compound  symmetry  functional  remark  ΔEf [eV atom⁻¹]
YPd2Ge2  I4/mmm  AM05  doubtful: it includes the strain energy of another functional's geometry  -0.82